First-principles data

crystal & space group & case & method & remark & result \\
\hline
Ta$_4$HfC$_5$ & I4/m & B$_{C}$ (next to 2 Hf and 4 Ta), 1/15 substitution & PET-MAD-S 1.6 (machine-learned potential) & - & substitution energy 0.26 eV \\
LaBa$_3$O$_4$ & Pmn2$_1$ & - & DFT (PBEsol) & without LO-TO splitting & highest zone-center phonon frequency 426 cm-1 \\
lacunar spinel GaNb$_4$S$_8$ & - & neutral O$_{i}$, 26-atom simulation cell & DFT (PBEsol) & - & largest shift of a host atom 0.705 Å \\
Ti$_2$Mg$_2$CaO$_7$ & Imm2 & La$_{Ca}$, 1/4 substitution & DFT (PBEsol) & doubtful: the moment doesn't fit the electron count, so bands are partly filled on this k-mesh & net spin moment of the cell 0.841 μB; largest spin moment on one atom 0.078 μB \\
Zn$_2$OSe (110) & I-42d & 7.2 Å thick & HSE12 & - & ionization energy 6.53 eV \\
BaCuCrAs2 & I-4m2 & (100) surface, 8.1 Å film & MVS & - & work function 3.80 eV \\
AgSr$_8$ (101) & I4/mmm & 8.4 Å thick & HSE06 hybrid DFT & doubtful: it includes the strain energy of another functional's geometry & surface energy 0.30 J/m2 \\
Mg2Cd3SeTe4 & R3m & (11-20) surface, 9.0 Å film & HSE06 hybrid DFT & - & mean distance to the nearest neighbour 2.705 Å; distance between the film's outermost nuclei 7.497 Å; shortest distance between two atoms 2.504 Å \\
epsilon-Al$_8$Fe$_5$ & - & Pd$_{Al}$ (12-fold site), 1/16 substitution & HSE06 hybrid DFT & doubtful & net spin moment of the cell 20.23 μB \\
ReCsF$_6$ (11-20) & R-3 & 8.0 Å thick & DFT (PBEsol) & - & net magnetic moment 0.25 μB/atom \\
Zn$_3$Zr$_2$Hf (110) & P4/mmm & 4.6 Å thick & SOGGA & doubtful: the cell's symmetry or starting geometry may have kept it from a lower structure & density of states within about 0.2 eV of the Fermi level 1.516 states/eV per atom \\
Zr$_5$Te$_4$ & I4/m & Sb$_{Zr}$ (12-fold site), 1/15 substitution & TASK & - & density of states within about 0.4 eV of the Fermi level 0.510 states/eV per atom \\
AlZrMg$_{14}$ & Amm2 & Cd$_{Mg}$ (site 7 of 7), 1.79% Cd doping & MS-B86bl & - & density of states within about 0.4 eV of the Fermi level 0.469 states/eV per atom \\
PtTi$_2$ (100) & I4/mmm & 9.4 Å thick & EAM (force field) & - & surface energy 1.80 J/m2 \\
Rb$_2$SeCl$_6$ & Fm-3m & neutral Rb$_{i}$, 36-atom simulation cell & r2SCAN+rVV10 & - & net spin moment of the cell 1 μB; largest spin moment on one atom 0.414 μB \\
HfWSi & Pnma & Co substituting for Si, 1 in 8 & r2SCAN meta-GGA & - & lattice constant a 6.897 Å; lattice constant b 3.500 Å; lattice constant c 8.161 Å; mean distance from the doped site to its 9 nearest neighbours 2.651 Å; change in volume per atom -0.142 % \\
Ti$_4$O$_5$ & I4/m & C$_{O}$ (5-fold site), 1/20 substitution & HSE06 hybrid DFT & - & density of states within about 0.4 eV of the Fermi level 0.242 states/eV per atom \\
Ru$_3$Ta & R-3m & - & HSE06 hybrid DFT & - & density of states within about 0.4 eV of the Fermi level 0.841 states/eV per atom \\
ZnAuAgMgSr & C2 & - & TM & - & calculated band gap 0.00 eV \\
ordered Sn$_{0.75}$Si$_{0.25}$O$_2$ & P3m1 & - & r2SCAN meta-GGA & - & volume 25.2 Å³/atom \\
W$_4$Al & I4/m & - & r2SCAN meta-GGA & - & volume 15.7 Å³/atom \\
BiSF & - & O$_{S}$ in a sheet, 25% O doping & MS0 & doubtful & electron affinity 5.22 eV \\
CuIn5S4Se4 & P-42m & neutral In vacancy (next to 4 Se), 28-atom cell & r2SCAN meta-GGA & doubtful: the moment doesn't fit the electron count, so bands are partly filled on this k-mesh & net spin moment of the cell 2.51 μB; largest spin moment on one atom 0.356 μB \\
Ag$_6$Au$_8$Pt (0001) & R-3 & 11.6 Å thick & r2SCAN+SOC & - & density of states within about 0.2 eV of the Fermi level 0.309 states/eV per atom \\